[r2SCAN] orthorhombic MgIrGe (Pnma, no. 62): states at Fermi level with spin-orbit coupling = 0.37 per eV per atom
[r2SCAN] tetragonal NbPd₁₄Au (P4/mmm, no. 123): states at Fermi level with spin-orbit coupling = 0.83 per eV per atom
[r2SCAN] orthorhombic CaPtAg (Cmcm, no. 63): states at Fermi level with spin-orbit coupling = 0.31 per eV per atom
[r2SCAN] tetragonal CrMn₂SbN (P4/mmm, no. 123): states at Fermi level with spin-orbit coupling = 0.32 per eV per atom
[r2SCAN+rVV10] monoclinic Tl₃MnPu₂Se₆ (C2/m, no. 12): states at Fermi level with spin-orbit coupling = 0.42 per eV per atom
[r2SCAN] orthorhombic Y₄Au₁₀Cd₃ (Cmce, no. 64): states at Fermi level with spin-orbit coupling = 0.41 per eV per atom
[r2SCAN] rhombohedral InHfS₂ (R3̄m, no. 166): states at Fermi level with spin-orbit coupling = 0.39 per eV per atom
[r2SCAN] SrRhCuSb2 (P4/nmm): states at Fermi level with spin-orbit coupling = 0.55 per eV per atom